First-principles data

MgV3O6 in P1 was studied in r2SCAN+U, where its bulk modulus equals 103 GPa.
K8Ag8Mg8HfSn7O32 in P1 was studied in r2SCAN+rVV10, where its bulk modulus equals 113 GPa.